Calculated properties

DFT (PBE) predicts that tungsten silicide (P6/mmm, No. 191) (remark: doubtful: it includes the strain energy of another functional's geometry) has an E − E(P6222) of 600.9 meV atom⁻¹.
r2SCAN meta-GGA predicts that alpha-quartz silicon(IV) oxide (P3_221, No. 154) has an E − E(P6222) of -8.24 meV atom⁻¹.